Calculations on $\mathrm{C_{N}}$ (site 1 of 2) in N2 O1 Ti2 (space group Cc) (25% C) with r²SCAN yield a total spin magnetic moment of the cell of 1 Bohr magnetons and a maximum atom-resolved spin moment of 0.320 Bohr magnetons. Calculations on the (11$\bar{2}$0) facet of Ag1 Co1 (space group P$\bar{6}$m2) (5.4 Å film) with PBE yield an electron work function of 4.27 eV. With PBE, we obtain for w-BN (space group P6$_3$mc) (under +1.5% of biaxial strain in the (0001) plane) a theoretical widest band gap in the vicinity of the Fermi level of 5.308 eV and a theoretical E$_{gap}$ (HOMO-LUMO) of 5.308 eV. As measured, unstrained BN (phase not stated) has a band gap of 6.4 eV (300 K, indirect). With PBE, we obtain for Bi1 Br1 O4 Sc2 (space group P4/mmm) a formation energy per atom of -2.47 eV per atom. Calculations on $\mathrm{Co_{Ga}}$[0] (12-fold site) in Co1 Ga5 Ti1 (space group P4/mmm) (28-atom cell, from the pure elements) with PBEsol (remark: doubtful: it includes the strain energy of another functional's geometry) yield a defect formation enthalpy ΔH$_f$ of -0.65 eV. With PBEsol, we obtain for the (100) facet of Ir3 Rh1 (space group I4/mmm) (3.8 Å film) a mean NN distance of 2.573 Å, a slab thickness between the outermost nuclei of 2.030 Å and a minimum distance between any two atoms of 2.568 Å. With PBEsol, we obtain for $\mathrm{Ca_{i}}$[0] in Ca1 Hf2 Mg1 P4 (space group P4/mmm) (32-atom cell) a density of states within about 0.4 eV of the Fermi energy of 0.205 states/eV per atom. With PBE, we obtain for $\mathrm{Zn_{Sc}}$ (site 1 of 2) in Ca1 O6 Sc2 Sn1 (space group R3) (1 in 8) a total spin magnetic moment of the cell of 0.999 Bohr magnetons and a maximum atom-resolved spin moment of 0.114 Bohr magnetons. With LDA, we obtain for the (11$\bar{2}$0) facet of Cd1 H2 Sn1 Sr1 (space group P3m1) (11.9 Å film) an IP of 4.48 eV. Calculations on a sheet of CrI2 (space group Cmc21) (4 layers) with LDA (remark: doubtful) yield a net magnetic moment μ of 1.33 Bohr magnetons per atom. With rVV10, we obtain for $\mathrm{Cr_{Pt}}$ in Pt1 Se4 Sn1 (space group P$\bar{3}$m1) (1 in 4) a density of states within about 0.4 eV of the Fermi energy of 0.296 states/eV per atom, a spin polarization ratio near the Fermi energy of 15.39 %, a total spin magnetic moment of the cell of 2.771 Bohr magnetons and a maximum atom-resolved spin moment of 2.713 Bohr magnetons. Calculations on $\mathrm{N_{O}}$ (site 2 of 4) in O4 Ta1 Y1 (space group P2$_1$) (1 in 16) with r²SCAN+D3(BJ)-ATM yield a total spin magnetic moment of the cell of 1 Bohr magnetons and a maximum atom-resolved spin moment of 0.591 Bohr magnetons.